1. SnInRu2 (#123), neutral indium vacancy, pure-element reservoirs, 32-atom supercell: GGA-PBEsol (remark: doubtful) defect formation energy 3.0 eV
2. FeMn5Ni6 (#12): GGA-PBEsol (remark: doubtful) V/N 11 Å^3/atom
3. SnPtCa (#189): PET-OMat-S (machine-learned potential) c44 41.23 GPa, Poisson's ratio (Voigt–Reuss–Hill average) 0.332, longitudinal sound velocity v_l (polycrystalline) 3.672 km/s, transverse acoustic velocity v_T in polycrystalline form 1.840 km/s, Debye temperature (elastic) 217.2 K
4. lithium hexafluorostannate (Li2SnF6) (#150): r²SCAN V/N 11 Å^3/atom
5. paratellurite (tellurium(IV) oxide), (101)-oriented surface, 4.1 Å thick film: GGA-PBEsol surface energy γ 0.3 J m-2
6. W2NbTa (#123), titanium incorporated on the niobium sublattice, 1 of 8 replaced: GGA-PBEsol average DOS within approximately ±0.4 eV of the Fermi level 0.778 states/eV per atom
7. VYGe (#129): MACE-MPA-0 (machine-learned potential) softest optical mode frequency at q = 0 (negative if unstable) 48.84 1/cm
8. Al5P2As2Sb(11-20) surface (#160), 8.0 Å thick film: HSE E_vac − E_CBM 4.1 eV